First-principles data

r2SCAN on HSE06 geometries predicts that a pair made of Hf replacing Al and Si replacing Al in theta-Al2O3 (charge -1, spin 1/2, on the Al site with 4 O at a mean 1.77 Å and the Al site with 6 O at a mean 1.93 Å, about Cs symmetry, nucleus: Al with 6 O at 1.78 to 1.98 Å, 3.08 Å from the atom with the most spin, mean of 2 alike) has a ²⁷Al quadrupolar coupling constant of -5.56 MHz and a spin-up minus spin-down electron count in the atom's Voronoi cell of 0.008 electrons.
binary-encounter-Bethe (BEB) theory on G0W0 levels//ωB97X-D3(BJ) predicts that gaseous Si(nPr)F2 (name: difluoro(propyl)silicon) (remark: not checked against measurements) has a total ionisation cross section σ_ion for 10 eV electrons of 0.100 Å², a total ionisation cross section σ_ion for 12 eV electrons of 0.286 Å², a total ionisation cross section σ_ion for 15 eV electrons of 1.16 Å², a total ionisation cross section σ_ion for 20 eV electrons of 3.77 Å², a total ionisation cross section σ_ion for 30 eV electrons of 8.18 Å² and a total ionisation cross section σ_ion for 50 eV electrons of 12.1 Å².
DD-r2SCAN predicts that a pair made of In replacing Hf and Lu replacing Hf in monoclinic HfO2 (net magnetization 1 μB (q = -1), 0 μB (q = -2), metastable geometry for q = -1) (remark: one charge is never the lowest (negative U); the pair isn't bound at some charges; such values missed their lab check) has an effective mode energy in charge state -1, one-dimensional -1/-2 configuration coordinate of 25 meV, a ΔE_rel at q = -2, initial geometry q = -1 of 1.37 eV, a Huang-Rhys parameter for charge state -2, from the relaxed geometry of charge state -1 of 43, an effective mode energy in charge state -2, one-dimensional -1/-2 configuration coordinate of 28 meV and a spectral width of the emission at T = 0 K (e⁻ capture, initial q = -1) of 0.54 eV.
DFT-PBEsol gives a kink in the [011]-oriented step on the (100) surface of Rh (space group Fm-3m, #225) (modeled as a stepped and kinked (11 -2 1) surface, not reconstructed, inter-kink distance = 8.0 Å, terrace width = 9.8 Å) a relaxation-induced lowering of the kink energy εk of 50 meV and a broken-bond count per kink (kinked minus straight step, neighbour cut-off 3.20 Å) of 1.
r2SCAN+rVV10 gives antipolar orthorhombic Pbca Hf0.5Zr0.5O2 with cation fractions of 6.25% strontium and 6.25% tungsten (fully relaxed, single Hf14Zr14Sr2W2O64 SQS) an effective coordination number of Sr of 6.9, an average first-shell bond length of Sr of 2.392 Å, an effective coordination number of Hf of 6.7, an average first-shell bond length of Hf of 2.133 Å, an effective coordination number of Zr of 6.7 and an average first-shell bond length of Zr of 2.146 Å.
r2SCAN+rVV10 with HSE06 band edges predicts that Pb replacing Mo in 2H-MoTe2 (best-case growth conditions for incorporation, μ_Pb = -0.97 eV and μ_Mo = -0.92 eV with the elemental standard states as zero) (remark: the defect may not keep this charge in a larger cell; not checked against measurements) has a formation energy in the -3 charge state with the Fermi level at the valence band maximum of 7.11 eV and a formation energy in the -4 charge state with the Fermi level at the valence band maximum of 8.65 eV.
a collision-limit estimate on ωB97M-V//PBE0-D3(BJ) gives the gas-phase reaction ZrCpCl3 → ZrCl3 + Cp (remark: not checked against measurements) a log10 k∞ (s⁻¹), upper bound, 200 °C of -26.0, a log10 k∞ (s⁻¹), upper bound, 300 °C of -18.1 and a log10 k∞ (s⁻¹), upper bound, 400 °C of -12.5.
G0W0@ωB97X-D3(BJ)//ωB97X-D3(BJ) gives gaseous Si(SiMe3)Cl2 (name: dichloro(trimethylsilyl)silicon) (remark: not checked against measurements) a binding energy of occupied level 13 counted down from the HOMO, degenerate levels counted once of 14.8 eV, a binding energy of occupied level 14 counted down from the HOMO, degenerate levels counted once of 15.6 eV, a binding energy of occupied level 15 counted down from the HOMO, degenerate levels counted once of 17.1 eV, a binding energy of occupied level 16 counted down from the HOMO, degenerate levels counted once of 22.4 eV, a binding energy of occupied level 17 counted down from the HOMO, degenerate levels counted once of 23.3 eV and a binding energy of occupied level 18 counted down from the HOMO, degenerate levels counted once of 24.8 eV.
DD-r2SCAN predicts that Mg replacing B in h-BN (M_tot = 2 μ_B at q = +1, M_tot = 1 μ_B at q = 0) (remark: it has rearranged away from the named sites) has a ΔQ (+1/0) of 1.31 amu^½ Å and a largest single-atom relaxation between charge states +1 and 0 of 0.13 Å.
HSE06 at r2SCAN's lattice predicts that a vacancy of O next to interstitial H in rutile GeO2 (space group P42/mnm) (charge +1, C2v symmetry) (remark: the H fills the vacancy) has a mean H–Ge distance (defect H to 2 Ge neighbours) of 1.849 Å.
HSE06 on r2SCAN geometries gives an O atom (bonded to 3 Ga at 1.80 to 2.05 Å) in amorphous GaZnO_x (Ga/Zn = 5/1) (pristine structure from quench run 8) (remark: such values missed their lab check; a learned potential made the glass) an oxygen-17 quadrupolar coupling C_Q of -4.36 MHz.
DFT-r2SCAN predicts that an O atom (bonded to 1 In and 2 Ga; 3.95 Å from the defect) at interstitial H (charge +1; as a hydroxyl; nearest metals In at 2.5 Å, Ga at 2.5 Å, Ga at 2.7 Å, Ga at 3.1 Å and Ga at 3.1 Å) in amorphous InGaO_x (In/Ga = 1/1) (remark: not checked against measurements; a learned potential made the glass; includes a lasting rearrangement of the glass; without the cell's charged background, about 0.2 eV higher per unit of positive charge; with the core hole its sign may differ) has an O 1s XPS binding energy shift (initial-state approximation) referenced to the mean of all O sites in the defect-free film of 0.52 eV and an initial-state O 1s core-level binding energy shift relative to the same atom in the defect-free structure of 0.07 eV.
HSE06-D3(BJ)//r2SCAN+rVV10 gives the reaction Sc* + 3 F* + 2 CH3OH(g) → Sc vacancy + ScF(OCH3)2(g) + 2 HF(g) at a top Sc atom (originally bonded to 6 F) on ScF3(100) at its sixfold site (1.62 nm² cell) (remark: r2SCAN+rVV10 missed its lab check on which materials etch; includes a rearrangement of the surface; the vacancy's form may be peculiar to r2SCAN+rVV10) a total reaction energy per atom removed of 6.04 eV.
r2SCAN+rVV10//rev-vdW-DF2 gives the reaction SiH3CH3* → SiH2CH3* + H* on Si-terminated tetragonal WSi2(112) precovered with 4.8 CH3 per nm² (1.24 nm² cell) (remark: the same calculation in rev-vdW-DF2 missed its lab check on clean surfaces' barriers; the surface itself rearranges; the layer rearranges into a higher form than its reference, and a lower one may exist; the barrier may be too low, as DFT didn't follow the whole path; DFT didn't follow the whole path) an intrinsic activation energy of the surface step, from the adsorbed reactant of 0.77 eV, an Ea,rev (from separately adsorbed products) of 1.22 eV and an apparent activation barrier, referenced to the gas-phase reactant of 0.53 eV.
ωB97X-D3(BJ) predicts that gaseous IrCp(vtms)⁺ (doublet, cation of: (cyclopentadienyl)(vinyltrimethylsilane)iridium) has a zero-point energy of 6.593 eV.
r2SCAN on r2SCAN+rVV10 geometries gives an S atom (in Cl2S, which has no bond to the surface; bonded to 2 Cl) of reacted SOCl2 (split into Cl2S (with no bond to the surface) and O (on Si)) on dimerized Si(100) (2×1) with a monolayer of Cl, one on each dimer atom (surface coverage 0.85 nm⁻²) (remark: other products may be lower) an atoms-in-molecules (AIM) charge on S in the ground state of 0.45 e.
TASK predicts that an N dangling bond, backed by two Si, with its N atom replaced by O, near the Si(001)/Si2N2O interface (depth in a-Si2N2O = 0.4 Å, relative to interface 1) (remark: one site in one model; shallow levels aren't counted) has a q for all EF within the Si band gap of 0.00 e.
harmonic transition-state theory on RPBE//rev-vdW-DF2 predicts that the reaction SiH3Cl* → SiH2Cl* + H* on Si-terminated NiSi2(111) precovered with 5.2 CH2CHCH2 per nm² (simulation cell of 1.15 nm² in the surface plane) (remark: the surface itself rearranges; the layer has a lower arrangement that the search missed; the layer rearranges into a higher form than its reference, and a lower one may exist; the search may have missed a lower arrangement of the layer; the reactant is unbound in this method, so this means little) has a log10 k_fwd (s⁻¹) at 200 °C of -12.2, a log10 k_fwd (s⁻¹) at 300 °C of -8.1 and a log10 k_fwd (s⁻¹) at 400 °C of -5.3.
PBEsol on HSE06 geometries predicts that a pair made of F replacing O and a vacancy on the Zr sublattice in zircon-type ZrSiO4 (defect charge 0, electron spin 1/2, point symmetry ~C1) (remark: this charge is never the stable one) has a sum of F atomic spin populations of 0.00 electrons, a sum of O atomic spin populations of 1.02 electrons, a sum of Si atomic spin populations of -0.01 electrons and a sum of Zr atomic spin populations of -0.01 electrons.
DFT-HSE06 gives Cr on Ga's site in zinc-blende GaAs (space group F-43m) (charge 0, spin 3/2, about C3v symmetry, nucleus: As with 4 Ga at 2.45 Å, 6.25 Å from the atom with the most spin, mean of 3 alike) (remark: rough, as it's sensitive to the k-mesh) a CQ(⁷⁵As) of 4.17 MHz and a η_EFG of 0.11.
DFT-PBEsol gives Ag replacing Ta in rocksalt TaC (space group Fm-3m, #225) (remark: not checked against measurements) a relaxation volume of 3.2 Å^3, a dE_f/dε for biaxial strain in the (001) plane, tension positive of -114 meV/% and a formation energy change per unit tensile strain under [100] uniaxial stress of -49 meV/%.
RPBE//rev-vdW-DF2 gives the reaction ScCp2Cl* → Sc(cyclo[CCHCHCHCH])CpCl* + H* on Al/Sc-terminated Al3Sc(111) precovered with 6.9 Cl per nm² (simulation cell of 2.03 nm² in the surface plane) (remark: an adsorbed state may be short-lived) an intrinsic activation energy of the surface step, from the adsorbed reactant of 2.44 eV.
DFT-r2SCAN predicts that an O atom (bonded to 2 In and 2 Zn; 3.68 Å from the defect) at interstitial H (charge +1; as a hydroxyl; nearest metals Zn at 2.4 Å, Zn at 2.6 Å, In at 2.7 Å, In at 2.9 Å and In at 2.9 Å) in amorphous InZnO_x (In/Zn = 2/1) (remark: not checked against measurements; a learned potential made the glass; without the cell's charged background, about 0.2 eV higher per unit of positive charge; with the core hole its sign may differ) has an O 1s XPS binding energy shift (initial-state approximation) referenced to the mean of all O sites in the defect-free film of -0.29 eV and an initial-state O 1s core-level binding energy shift relative to the same atom in the defect-free structure of -0.06 eV.
G0W0@ωB97X-D3(BJ)//ωB97X-D3(BJ) predicts that gaseous SeHMe (name: hydrido(methyl)selenium) (remark: not checked against measurements) has a binding energy of occupied level 5 counted down from the HOMO, degenerate levels counted once of 20.9 eV and a binding energy of occupied level 6 counted down from the HOMO, degenerate levels counted once of 24.1 eV.
binary-encounter-Bethe (BEB) theory on G0W0 levels//ωB97X-D3(BJ) predicts that gaseous AlEtCl (name: chloro(ethyl)aluminium) (remark: not checked against measurements) has a total ionisation cross section σ_ion for 50 eV electrons of 12.8 Å², a total ionisation cross section σ_ion for 70 eV electrons of 13.0 Å², a total ionisation cross section σ_ion for 100 eV electrons of 12.3 Å², a total ionisation cross section σ_ion for 200 eV electrons of 9.31 Å², a total ionisation cross section σ_ion for 500 eV electrons of 5.26 Å² and a total ionisation cross section σ_ion for 1000 eV electrons of 3.14 Å².
PBEsol on rescaled r2SCAN geometries predicts that interstitial C in TiSi2 (space group Cmcm) (under 1 bar each of CH4 and H2, if no compound forms) (remark: not checked against measurements) has a common logarithm of the equilibrium C-to-host atom ratio in solid solution at 100 °C of -40.9, a common logarithm of the equilibrium C-to-host atom ratio in solid solution at 400 °C of -20.6 and a common logarithm of the equilibrium C-to-host atom ratio in solid solution at 800 °C of -10.9.
r2SCAN+rVV10 predicts that a surface Ti atom (bonded to H and 9 Ti, and to N of the adsorbate; 0.1 Å above the adsorbate-free surface's top heavy atom) beside the adsorbed product of the step N2H4 → NHNH2* + H* (N2H4 dissociates at a bond to H) on adsorbate-free Ti(0001) (surface coverage 0.84 nm⁻²) (remark: the product may have lower forms) has a Ti–H bond length of 1.98 Å, a smallest bonded Ti–Ti distance of 2.80 Å, a largest bonded Ti–Ti distance of 3.01 Å and a surface–adsorbate Ti–N bond length of 2.15 Å.
HSE06 on r2SCAN geometries gives an In atom (bonded to 5 O; 3.66 Å from the defect) at an O vacancy with one H 3.7 Å away (charge -1; as H on metal; the missing O was bonded to 3 In; the metals nearest to the vacant site are In at 1.9 Å, In at 2.0 Å, In at 2.4 Å, In at 2.7 Å and Zn at 4.0 Å) in amorphous InZnO_x (In/Zn = 5/1) (remark: such values missed their lab check, which had only other elements; a learned potential made the glass; the structure isn't a minimum in HSE06; it may ionize in a larger cell; metals trap two of the electrons, and in HSE06 such forms are almost never as stable as charge +1) an indium-115 quadrupolar coupling C_Q of -232 MHz.
TASK on r2SCAN+rVV10 geometries gives a shorted ferroelectric capacitor with P4mm PbTiO3(001) meeting the terminal Ru plane of RuAl(001) at both interfaces (16 cation planes thick, ending in TiO2 below and PbO above, CsCl-type RuAl strained to fit the film, abrupt single-domain model) (remark: not checked against measurements; the electrode is strained by up to 8.0%; carriers spilled into the film in r2SCAN+rVV10, so barriers and fields reflect a pinned band edge, not the interface) an up-minus-down polarization difference in n-type SBH, averaged over both electrodes of 0.71 eV.
r2SCAN+rVV10 predicts that the band of the torsion of OH bonded to Mo (mixed with the motion of the slab's own bonds; one mode per cell) at the reacting site after the step O-MoCl4* + H2O → O-MoCl3(OH)* + HCl (earlier: MoCl5 binds at O-H and loses Cl as HCl) on Q³ α-cristobalite SiO2(101) surface (4.9 SiOH nm⁻²) (lateral cell size 1.6 nm²) (remark: not checked against measurements; the product may have lower forms; less sure, as it couples to atoms that were held) has an integrated IR absorption intensity per cell, polarised along the surface normal of 61 km/mol.
HSE06 ΔSCF predicts that an In atom (bonded to 5 O at 2.11 to 2.47 Å and 1 N at 2.17 Å; bonded to the added N; 0.6 Å into the amorphous Al2O3 from the interface) at an O vacancy with added N (charge +4; spin moment 1 μB; 1.5 Å into the amorphous Al2O3 from the interface) in a stack of non-crystalline Al2O3 layer over a non-crystalline InGaZnO4 underlayer (remark: atoms' shifts narrowly missed their lab check; one small model of the interface; the mean of any spin-split line; includes a wider rearrangement of the stack; an unsure alignment; atoms move off their sites) has a change in the same atom's In 3d binding energy on introducing the defect of 0.69 eV.
HSE06 ΔSCF predicts that an O atom (bonded to 3 Al at 1.73 to 1.88 Å; 3.7 Å from the defect's centre; 5.4 Å into the amorphous Al2O3 from the other interface) at an O vacancy (charge 0; 4.4 Å into the amorphous Al2O3 from the interface) in a stack of non-crystalline Al2O3 layer over a non-crystalline SiO2 underlayer (remark: atoms' shifts narrowly missed their lab check; one small model of the interface; includes a wider rearrangement of the stack; atoms move off their sites) has an O 1s BE shift (reference: mean peak position inside the amorphous Al2O3, defect absent) of -0.39 eV.